Formula	Space group	System	expt.	Functional	Remark	Result
YScAuAg	P4mm	(110) surface, 9.7 Å film	-	r²SCAN+SOC	-	density of electronic states g(E) within roughly 0.2 eV on either side of the Fermi level 0.817 states/eV per atom
AgCl (silver chloride)	R3m	silver-site copper (site 1 of 4), 1 out of 16	undoped AgCl (Fm-3m): band gap 3.25 eV (indirect)	revPBE0	-	calculated widest DOS gap near the Fermi level EF 3.135 eV; calculated E_LUMO − E_HOMO 3.135 eV
Ir3Rh(111) slab	Pm-3m	8.8 Å thin film	-	LDA	doubtful: it includes the strain energy of another functional's geometry	γ_surf 3.09 J/m²
MgCd5Te6	R3	neutral missing tellurium atom (site 1 of 4), 24-atom simulation cell	-	HSE06	-	calculated widest DOS gap near the Fermi level EF 1.688 eV; calculated E_LUMO − E_HOMO 1.688 eV
Ga2Al3As3Sb2(100) slab	Imm2	8.3 Å thin film	-	HSE06	-	calculated minimum direct band gap 1.485 eV
SrScCuSeTe2(110) slab	Cmcm	11.9 Å thin film	-	PET-OMat-S (machine-learned potential)	-	γ_surf 0.39 J/m²
Mg2Cd2Se3Te	R3m	tellurium-site bromine, 1 out of 4	-	r2SCAN	-	a 4.345 Å; unit-cell parameter c 42.90 Å; average distance from the dopant site to its 4 nearest neighbors 2.849 Å; volumetric strain based on volume per atom 0.292 %
La6IrO12	R-3	neutral La interstitial, 38-atom cell, from the pure elements	-	LDA	doubtful: it includes the strain energy of another functional's geometry	defect formation enthalpy ΔHf -4.65 eV
PdP2	Pa-3	Ag substituting for Pd, 12.5% Ag	-	WC	-	calculated E_LUMO − E_HOMO 0.000 eV
PtAu4Ag(110) slab	Cmc21	8.4 Å thin film	-	PBEsol	-	γ_surf 1.30 J/m²
Sr5Ga2	C2/c	-	-	SCAN+rVV10	-	density of electronic states g(E) within roughly 0.4 eV on either side of the Fermi level 0.979 states/eV per atom
H2InPO5	P-1	-	-	RS-DDH	-	calculated widest DOS gap near the Fermi level EF 7.284 eV; calculated E_LUMO − E_HOMO 7.284 eV